CuNi3O4 in Pm-3m; DFT (r2SCAN); bulk modulus 216 GPa
Ta3Mo2N2 in I4/mmm; DFT (r2SCAN); bulk modulus 297 GPa
La3Ir5Si in C2/m; DFT-PBE; bulk modulus 160 GPa
Pt2CuB2 in P63/mmc; DFT (r2SCAN); bulk modulus 214 GPa
Ti2SnSb3 in Cmcm; DFT (r2SCAN); bulk modulus 92 GPa
BaCoN in P63/mmc; r²SCAN+rVV10; bulk modulus 62 GPa
Mg2CdB2 in R-3m; DFT (r2SCAN); bulk modulus 88 GPa
CsKPt in P63/mmc; r²SCAN+rVV10; bulk modulus 21 GPa
GdTiN2 in R-3m; DFT-PBE; bulk modulus 200 GPa
CePt2B in P6222; DFT (r2SCAN); bulk modulus 144 GPa
Ni8As in I4/mmm; DFT-PBE; bulk modulus 190 GPa
CaGaN in P4/nmm; DFT (r2SCAN); bulk modulus 84 GPa